DFT results

Calculations on tetragonal GePd₅Y (space group P4/mmm) with r²SCAN yield a formation enthalpy of -0.75 eV/atom. With r²SCAN, we obtain for orthorhombic TaW₂ (space group Cmcm) a formation enthalpy of -0.11 eV/atom. Calculations on orthorhombic F₅Fr₂Ti (space group Pmmm) with r2SCAN+U yield a formation enthalpy of -3.38 eV/atom. With r²SCAN, we obtain for orthorhombic C₂In₃Y₇ (space group Cmmm) a formation enthalpy of -0.64 eV/atom. Calculations on monoclinic CCrNiSi₂Y₂ (space group Cm) with r²SCAN yield a formation enthalpy of -0.65 eV/atom. Calculations on La3PdN (space group P2/m) with r2SCAN+rVV10 yield a formation enthalpy of -0.89 eV/atom. With r²SCAN, we obtain for orthorhombic O₈Se₂Zr (space group Pnma) a formation enthalpy of -1.44 eV/atom. With r²SCAN, we obtain for SrNi4Ga6 (space group P-6m2) a formation enthalpy of -0.39 eV/atom. With r2SCAN+rVV10, we obtain for tetragonal BaSnTe₂ (space group P4/mmm) a formation enthalpy of -1.10 eV/atom. Calculations on tetragonal CoIr₃ (space group P4/mmm) with r²SCAN yield a formation enthalpy of 0.03 eV/atom. With r2SCAN+rVV10, we obtain for monoclinic Cl₃OPt (space group P2/c) a formation enthalpy of -0.47 eV/atom. Calculations on triclinic C₁₆H₂₄Br₂N₄O₂S₂ (space group P1̄) with r2SCAN+rVV10 yield a formation enthalpy of -0.23 eV/atom. Calculations on tetragonal AuInMg₂ (space group P4/mmm) with r²SCAN yield a formation enthalpy of -0.38 eV/atom. Calculations on Fr3KF4 (space group Cmmm) with r²SCAN yield a formation enthalpy of -2.77 eV/atom. With r2SCAN+rVV10, we obtain for rhombohedral HfI₆Tl₂ (space group R3̄) a formation enthalpy of -0.91 eV/atom. Calculations on monoclinic Ba₄GdO₁₂Pt₃ (space group C2/m) with r²SCAN yield a formation enthalpy of -2.09 eV/atom. Calculations on monoclinic GaRhY₄ (space group C2/c) with r²SCAN yield a formation enthalpy of -0.55 eV/atom. With r²SCAN, we obtain for monoclinic Au₃Pd₆Sb (space group P2₁/m) a formation enthalpy of -0.23 eV/atom. With r2SCAN+rVV10, we obtain for monoclinic C₁₅H₁₃HgNOS₂ (space group Cc) a formation enthalpy of -0.01 eV/atom. Calculations on orthorhombic BaGePd₂ (space group Pmmn) with r²SCAN yield a formation enthalpy of -0.71 eV/atom. Calculations on triclinic F₁₂Na₆V (space group P1̄) with r²SCAN yield a formation enthalpy of -2.78 eV/atom. Calculations on monoclinic Ag₂Zn (space group C2/m) with r²SCAN yield a formation enthalpy of -0.02 eV/atom. With r²SCAN, we obtain for rhombohedral CoLaSi₂ (space group R3̄m) a formation enthalpy of -0.70 eV/atom. With r²SCAN, we obtain for cubic NiSnZn (space group F4̄3m) a formation enthalpy of -0.16 eV/atom. Calculations on cubic FeSSe (space group P2₁3) with r²SCAN yield a formation enthalpy of -0.37 eV/atom. With r²SCAN, we obtain for tetragonal BiFePd₆ (space group P4/mmm) a formation enthalpy of -0.19 eV/atom. With r2SCAN+rVV10, we obtain for triclinic C₁₂H₁₇AlK₄O₁₈ (space group P1̄) a formation enthalpy of -1.15 eV/atom. Calculations on rhombohedral ClKPbS (space group R3m) with r2SCAN+rVV10 yield a formation enthalpy of -1.40 eV/atom. Calculations on tetragonal CuIn₂Y (space group I4/mmm) with r²SCAN yield a formation enthalpy of -0.45 eV/atom. Calculations on tetragonal AsGe₅Y₈ (space group I4̄) with r²SCAN yield a formation enthalpy of -1.08 eV/atom. With r2SCAN+rVV10, we obtain for Y6BeBr10 (space group P-1) a formation enthalpy of -1.72 eV/atom. With r²SCAN, we obtain for rhombohedral F₈Li₃Na₃Zn (space group R3̄m) a formation enthalpy of -2.94 eV/atom.